Simulation summary

| formula | system | theory | remark | result |
|---|---|---|---|---|
| polar orthorhombic ZrO₂ with Ce substituting for 6.25% of the cations | in-plane lattice fixed to the polar phase's (111) plane at -3% biaxial strain, most stable orientation of this phase, one Zr₃₀Ce₂O₆₄ special quasirandom structure | HSE06 on r2SCAN+rVV10 geometries | not checked against measurements | calculated band gap (counting any defect levels) 4.11 eV |
| aqueous Si-N bond scission in Si(NH₂)₃-NH₂ (a cluster representing silicon nitride) by HF in the presence of H₃O⁺ | extra explicit H2O: 3, etchant: 1 mol/L, preassociated, mechanism: associative | PBE0-D3(BJ)/SMD//B3LYP-D4 | this method missed its lab check; the change with temperature is unreliable; ωB97M-V's Si-N barriers are far below those from measured etch rates | log10 of the Eyring rate per bond in s⁻¹ (80 °C, 1 mol/L of preassociated etchant) 7.3 |
| the reaction Ni(CH2CHCH2)(Cp)* → Ni(cyclo[CCHCHCHCH])(CH2CHCH2)* + H* on Al/Ni-terminated NiAl(110) precovered with 0.6 Ni(Cp) per nm² | 1.64 nm² cell | rev-vdW-DF2 | this method missed its lab check on clean surfaces' barriers; DFT didn't follow the whole path | activation barrier from the adsorbed reactant 0.75 eV; reverse activation barrier from the separately adsorbed products 1.52 eV; energy of the transition state relative to the gas-phase reactant 0.04 eV |
| Σ75 (7-51)[11-2] symmetric tilt grain boundary in rock-salt MgO | - | r2SCAN | not checked against measurements | grain boundary energy 2.262 J/m²; excess volume per area 0.46 Å |
| amorphous multicomponent oxide with In, Ga and Zn cations in a mole ratio of 1:3:2 | O atom (bonded to 1 In and 2 Zn; 1.62 Å from the defect) at interstitial H (charge +1; as a hydroxyl; nearest metals Zn at 2.4 Å, Ga at 2.4 Å, In at 2.7 Å, Zn at 3.1 Å and In at 3.1 Å) | LAK on r2SCAN geometries | such values missed their lab check; a learned potential made the glass | quadrupole coupling C_Q of ¹⁷O 3.70 MHz |
| amorphous TiO₂ film surface with an areal OH density of 4.1/nm² | reaction Mo(CO)6 → Mo(CO)5* + CO, supercell area 1.46 nm², p_gas = 10 Pa | transition-state theory on rev-vdW-DF2//r2SCAN+rVV10 | this method missed its lab check on sticking probabilities; one patch of a glass that a learned potential made | Arrhenius activation energy of the reaction from the adsorbed state (250 °C) 1.28 eV; log10 of the rate constant of the reaction from the adsorbed state in s⁻¹ (250 °C) 0.4; log10 of the reverse rate constant in s⁻¹ (250 °C) 7.0; log10 of the reaction probability per collision (250 °C) -12.4 |
| amorphous SiO₂ film surface with an areal OH density of 4.1/nm² | reaction Ru(tmm)(CO)3 → Ru(tmm)(CO)2* + CO (Ru(tmm)(CO)3 = tricarbonyl(trimethylenemethane)ruthenium) at a full inhibitor layer of HCOOH (bound by HCOOH + OH* → CHO2* + H2O; 4.1 per nm²), in-plane cell area 1.45 nm² | r2SCAN+rVV10 | an unconfirmed saddle; one patch of a glass that a learned potential made; the slab has a lower form | Bader charge of the reacting O atom at the transition state -1.67 e; Bader charge of the reacting Ru atom at the transition state 0.84 e; Bader charge of the reacting C atom at the transition state 1.15 e |
| splitting of CH₂C(C)O* into co-products CH₂* and CCO* on the (0001) face of ruthenium | - | RPBE//rev-vdW-DF2 | - | activation barrier from the adsorbed reactant 0.41 eV |
| gaseous Mo(NtBu)2Cl2 | name: bis(tert-butylimido)dichloromolybdenum | ωB97M-V without VV10//ωB97X-D3(BJ) | - | dipole moment 4.76 D |
| amorphous Ga-Zn oxide (Ga:Zn = 1:5) | Zn atom (bonded to 4 O at 1.91 to 2.06 Å) (the higher in coupling of 2 such), defect-free, quenched sample 2 | r2SCAN with semicore states | such values missed their lab check; a learned potential made the glass | quadrupole coupling C_Q of ⁶⁷Zn 24.0 MHz |
| the gas-phase dissociation WClBr2 → WBr2 + Cl | - | CCSD(T)//ωB97X-D3(BJ) | not checked against measurements | bond dissociation energy at 0 K 4.36 eV |
| AlF₃/α-AlF₃(011̄2) with one AlF₃ unit added | reaction Al(CH3)* + F* + Al(CH3)3(g) → Al(CH3)2* + AlF(CH3)2(g) at the added Al atom (originally bonded to 5 F), 1.92 nm² slab cell | HSE06-D3(BJ)//r2SCAN+rVV10 | not checked against measurements | reaction energy of the ligand's uptake 0.21 eV |
| reaction Ni(Me-amd)* → Ni(CH3NC(CH3)NCH2)* + H* on Ni(111) | Me-amd: N,N'-dimethylacetamidinate | harmonic transition-state theory on optB88-vdW//rev-vdW-DF2 | the same calculation in rev-vdW-DF2 missed its lab check on barriers | log10 of the forward rate constant in s⁻¹ (200 °C) 6.6; log10 of the forward rate constant in s⁻¹ (300 °C) 7.7; log10 of the forward rate constant in s⁻¹ (400 °C) 8.6; log10 of the backward rate constant in s⁻¹ (300 °C, per site at unit coverages) 5.7 |
| two-atom system of uncharged Y and Hg in free space | lowest electronic state found, classical scattering, repulsive part of the potential, vs. center-of-mass energy | scalar-relativistic MP2 | not checked against measurements; less sure, as one determinant describes the pair poorly | momentum-transfer cross section (at 100 eV) 5.43 Å² |
| gaseous Co(EtCp) | name: (ethylcyclopentadienyl)cobalt | binary-encounter-Bethe (BEB) theory on Hartree-Fock orbitals with an ωB97M-V threshold | not checked against measurements; Hartree-Fock's electronic state may differ from DFT's | total electron-impact ionization cross section at 8 eV 0.463 Å²; total electron-impact ionization cross section at 10 eV 1.28 Å²; total electron-impact ionization cross section at 12 eV 2.32 Å²; total electron-impact ionization cross section at 15 eV 3.87 Å²; total electron-impact ionization cross section at 20 eV 7.27 Å²; total electron-impact ionization cross section at 30 eV 12.5 Å² |
| amorphous InGaZnO4 of low density (5.24 g/cm³) | O atom (neighbours Ga at 1.84 Å (which has 3 O), Zn at 1.97 Å (4 O), In at 2.07 Å (5 O); 2.83 Å from the defect) at an O vacancy (charge +1; the missing O was bonded to 1 In, 1 Ga and 1 Zn; nearest metals Ga at 1.6 Å, Zn at 2.4 Å, In at 3.3 Å, Zn at 3.3 Å and Zn at 3.4 Å) | LAK on r2SCAN geometries | not checked against measurements; a learned potential made the glass; this form is never the stable one in HSE06 | isotropic ¹⁷O hyperfine coupling -52.0 MHz; principal ¹⁷O hyperfine value (smallest in size) -39.4 MHz; principal ¹⁷O hyperfine value (middle in size) -40.0 MHz; principal ¹⁷O hyperfine value (largest in size) -76.7 MHz |
| dissociative ionization of gaseous CF₂ClBr into CF₂Br + Cl⁺ + 2 e⁻ by electron impact | - | r2SCAN-D4//ωB97X-D3(BJ) | - | thermochemical threshold energy at 0 K 16.32 eV |
| bare Co(0001) | reaction Ru(tmm)(CO)3 → C7H5O3Ru* + H* (by C-H scission; Ru(tmm)(CO)3 = tricarbonyl(trimethylenemethane)ruthenium), 0.84 nm² cell | rev-vdW-DF2//r2SCAN+rVV10 | r2SCAN+rVV10 missed its lab check on barriers; the adsorbed molecule has a nearly broken bond | activation barrier (from the adsorbed state) 0.49 eV |
| an isolated pair of neutral He and Kr atoms | lowest electronic state found, head-on collision, by centre-of-mass energy | scalar-relativistic CCSD(T) | the same calculation in r2SCAN missed its lab check on noble gases' repulsion below 80 eV | distance of closest approach (at 1 eV) 1.989 Å; distance of closest approach (at 3 eV) 1.677 Å; distance of closest approach (at 10 eV) 1.309 Å; distance of closest approach (at 100 eV) 0.631 Å; distance of closest approach (at 300 eV) 0.420 Å; distance of closest approach (at 1000 eV) 0.2413 Å |
| free-standing (10-11) film of 3 cation layers cut from hexagonal (P-3m1) La2O3 | indices based on a 3.9 × 3.9 × 6.1 Å unit cell, bare surfaces | r2SCAN+rVV10 | not checked against measurements; the film left that phase as it relaxed, and what it became depends on the search | spacing between cation layers 1 and 2 (counted from the face with the higher vacuum level) 3.018 Å; spacing between cation layers 2 and 3 (counted from the face with the higher vacuum level) 3.372 Å |
| cubic gallium phosphide | interstitial chromium atom (Crᵢ), using elemental reference phases for the atomic chemical potentials | rev-vdW-DF2 with HSE06 band edges | a lower state may be missing; not checked against measurements | formation energy with Fermi level in mid gap 2.53 eV; most stable charge with Fermi level in mid gap 1 e |
| gaseous OsI | name: osmium monoiodide | r2SCAN-D4//ωB97X-D3(BJ) | not checked against measurements; includes a large, rough spin-orbit shift; an electronic state is unsure; not a one-electron transition, so may not be a spectrum's first strong band | vertical ionization energy 8.22 eV |
| bare W(110) | N atom (in C5H15N2Si; bonded to 2 C and Si) of reacted SiMe2(NMe2)2 (split into C5H15N2Si (on W) and CH3 (on W)), coverage 0.88 per nm² | PBEsol ΔSCF on r2SCAN+rVV10 geometries | not checked against measurements; other products may be lower | core-level N 1s binding-energy shift (relative to N bonded to 2 C and Si in gaseous SiMe2(NMe2)2, after adding the adsorbate-free surface's work function) -0.47 eV |
| hydroxylated rutile SnO2(110), with 4.7 terminal OH and 4.7 bridging OH per nm² | (dimethylamino)trimethylsilane adsorbed, 1.29 nm² cell | r2SCAN+rVV10 | a lower, reacted state exists; sensitive to the slab's thickness | shortest distance from the molecule's N to the surface's H 1.76 Å; net Bader charge of the adsorbed molecule 0.07 e |